S-adsorbed Ge(100) (θ = 3.1 S/nm², clean starting surface: p(2×2), buckled dimers), 1.28 nm² supercell
functional: RPBE//r2SCAN+rVV10
remark: a rebuilt layer, which a real surface needn't reach; r2SCAN+rVV10 missed its lab check on level shifts
ΔE_vac vs. the unmodified surface (referenced to the potential deep in the slab): 0.91 eV